Calculated properties

We ran DFT (r2SCAN) on a S–S defect pair (SO–SO) in monoclinic HfO2 (charge state 0, at the O site coordinated by 3 Hf at 2.04–2.14 Å) and found that its atoms-in-molecules (AIM) charge of one hafnium atom 3.0 Å from the defect's center is 2.58 e, its atoms-in-molecules (AIM) charge of one oxygen atom 3.4 Å from the defect's center is -1.30 e, its atoms-in-molecules (AIM) charge of one oxygen atom 3.7 Å from the defect's center is -1.33 e, its Bader charge of one O atom 3.8 Å from the defect center (lower value of the 2 types at that distance) is -1.36 e, its 2-atom average QTAIM charge for the higher-valued of 2 kinds of O site 3.8 Å from the defect centre is -1.29 e and its atoms-in-molecules (AIM) charge of one hafnium atom 3.9 Å from the defect's center is 2.55 e.